Computed values

Compound  Symmetry  Functional  Volume [Å³ per atom]
monoclinic PtSnS4  P2/m  PBE+D3(BJ)  20.0